Calculated properties

tetragonal (P42/nmc) ZrO2 with Al on 6.25% of the cation sites and compensating vacancies on 1.56% of the O sites, clamped to the polar phase's (111) plane at +1% biaxial strain, in its own lowest orientation, one quasi-random Zr30Al2O63 cell
functional: HSE06 on r2SCAN+rVV10 geometries
remark: not checked against measurements
top of the occupied states relative to that of the polar orthorhombic Pca2_1 film, anion-aligned: -0.14 eV
conduction-band offset relative to the polar Pca21 film (anion-aligned): 0.24 eV

reaction 2 Al(C2H5)3(g) + 1/2 [Cu(Me-amd)]2(g) → CuAl2(s) + CH3CHNCH3(g) + 6 C2H4(g) + HCN(g) + 7/2 H2(g), Me-amd: N,N'-dimethylacetamidinate
functional: r2SCAN+rVV10//rev-vdW-DF2
remark: this method missed its lab check, putting depositions too far uphill
ΔE_rxn (electronic): 6.93 eV
ΔG at 200 °C with each gas at 1 bar: 0.09 eV
ΔG at 300 °C with each gas at 1 bar: -1.11 eV
ΔG at 400 °C with each gas at 1 bar: -2.30 eV

adsorbed SiH4 on a bare β-Mo2N (001) surface, intact molecule, surface coverage 0.69 nm^-2
functional: r2SCAN+rVV10
remark: the surface is metastable, as it has a lower form; at best metastable, as a reacted form is lower in r2SCAN+rVV10
net QTAIM charge of the adsorbate: 0.22 e
ΔΦ: -0.06 eV

sapphire (aluminum(III) oxide), interstitial Al (Al_{i}), global-minimum configuration found for each charge state
functional: r2SCAN meta-GGA
remark: not checked against measurements
relaxation volume in charge state +3 with the Fermi level at the valence band maximum: 13.4 Å3
trace of the relaxation volume tensor for q = +3, E_F at the CBM: 37.3 Å3
change in formation energy per unit tensile biaxial strain in the (001) plane for charge state +3 with the Fermi level at the valence band maximum: 125 meV/%
formation energy change per unit tensile strain under [100] uniaxial stress, q = +3, E_F at the valence band maximum: 44 meV/%

non-crystalline Ga2O3, O atom (bonded to 3 Ga; 3.38 Å from the defect) at interstitial H (charge +1; as a hydroxyl; nearest metals Ga at 2.3 Å, Ga at 2.3 Å, Ga at 2.8 Å, Ga at 2.8 Å and Ga at 3.2 Å)
functional: LAK on r2SCAN geometries
remark: such values missed their lab check; a learned potential made the glass
C_Q(¹⁷O): 5.53 MHz

the gas-phase dissociative ionization e⁻ + InCl2(OMe) → InCl2⁺ + OCH3 + 2 e⁻
functional: r2SCAN-D4//ωB97X-D3(BJ)
remark: not checked against measurements
0 K thermochemical limit for the reaction: 10.87 eV

SiH2Cl2 adsorbed on bare bixbyite In2O3(111), coverage 0.56 per nm², reacted: split into SiH2Cl (on O) and Cl (on In), 1 Si-Cl bond opened
functional: RPBE-D3//r2SCAN+rVV10
remark: not checked against measurements; other products may be lower
reactive chemisorption energy, gas-phase reference (negative = exothermic): -2.46 eV

amorphous 1:3:2 indium-gallium-zinc oxide, O atom (neighbours Ga at 1.78 Å (which has 4 O), Zn at 1.87 Å (4 O), Zn at 1.96 Å (4 O)), pristine structure from quench run 3, 1 eV line broadening, absolute energy scale set by the measured peak of ZnO
functional: LAK with a full core hole on r2SCAN geometries
remark: such values missed their lab check; a learned potential made the glass
O K-edge onset energy (σ = 0.25 Mb): 532.06 eV
centroid energy of the O K-edge absorption spectrum between 528 and 548 eV: 538.63 eV
1st peak energy in O K-XANES (of 3 peaks): 534.2 eV
O K-edge NEXAFS peak energy (2nd peak out of 3): 536.9 eV
energy of the 3rd of 3 absorption maxima at the oxygen K edge: 541.5 eV

Ir(CH2CHCH2)2(CH2CCH2)(ads) on IrSi(011) (b < a < c setting) with outermost Si layer
functional: r2SCAN+rVV10//rev-vdW-DF2
remark: the same calculation in rev-vdW-DF2 missed its lab check
formation energy with Ir(s), CH4(g) and H2(g) as reference states: 8.03 eV

gas-phase dissociation CH2(SiMe3)2⁺ → (CH3)3SiCH2Si(CH2)(CH3)2 + H⁺, parent molecule: bis(trimethylsilyl)methane
functional: ωB97M-V//ωB97X-D3(BJ)
remark: not checked against measurements
0 K dissociation energy: 9.02 eV

N on O's site in amorphous In-Ga-Zn oxide (In:Ga:Zn = 1:1:4), at an O site originally bonded to Ga at 1.84 Å, Zn at 1.99 Å, In at 2.18 Å, Zn at 2.25 Å, Fermi level at the conduction band minimum, against ½N2 and ½O2
functional: r2SCAN meta-GGA
remark: a learned potential made the glass; not checked against measurements, and a related check on crystals missed; one site in one model
E^f (q = +1): 5.69 eV
E^f (q = -1): 3.97 eV

bare m-HfO2(-111) surface, Hf atom (bonded to 4 N, and to 2 O of the surface) of intact adsorbed Hf(NMe2)4, surface coverage 0.76 nm⁻²
functional: r2SCAN ΔSCF on r2SCAN+rVV10 geometries
remark: its lab check passed, but had no case like this; its calibration, in a metal, may not carry over; less sure for a transition metal in a compound
Hf 4f7/2 BE (vs. E_vac of the adsorbate-free surface, one-point calibration to experiment): 20.59 eV

a 5-atom Au cluster on bare ZrN(100), lowest flat-lying form
functional: r2SCAN+rVV10
shortest Au-Au distance in the cluster: 2.60 Å
min. distance to a surface zirconium atom: 2.73 Å
q_B(cluster): -2.22 e
Σm_Hirshfeld over the cluster atoms (spin only): 0.0 μB
adhesion energy relative to the free cluster frozen in its supported geometry (positive = bound): 10.82 eV

O_Cu in the outermost atomic layer of Cu(100), O shifts off the site during geometry optimization
functional: rev-vdW-DF2
signed vertical distance of O above the clean slab's top atoms: 0.81 Å
off-site displacement of O: 2.19 Å
minimum O–Cu interatomic distance: 1.89 Å
Bader charge on O: -0.96 e
maximum host-atom displacement Δr_max: 0.20 Å

SiF3N(CH3)2* → SiF2N(CH3)2* + F* on the Si-terminated TaSi2(10-12) surface
functional: harmonic transition-state theory on optB88-vdW//rev-vdW-DF2
remark: the same calculation in rev-vdW-DF2 missed its lab check on barriers; DFT didn't follow the whole path
decadic logarithm of the forward rate coefficient in s⁻¹ at 200 °C: 5.0
decadic logarithm of the forward rate coefficient in s⁻¹ at 300 °C: 6.1
decadic logarithm of the forward rate coefficient in s⁻¹ at 400 °C: 6.8
lg(k_rev/s⁻¹) at 300 °C, site-normalised, unit coverages: 0.7
log10 of the reaction probability per gas-surface collision at 300 °C: -6.0

migration of the H atom deeper into NiSi2 at its Si-terminated (111) surface, H coverage 2.0 × 10¹⁴ cm⁻², on-surface → subsurface (to 2.58 Å depth), lowest-energy site for each, w/o tunneling
functional: r2SCAN+rVV10 + harmonic transition-state theory on rescaled rev-vdW-DF2 geometries and vibrations
remark: not checked against measurements
log₁₀[k(200 °C)/s⁻¹]: -7.8
log₁₀[k(300 °C)/s⁻¹]: -4.2
log₁₀[k(400 °C)/s⁻¹]: -1.6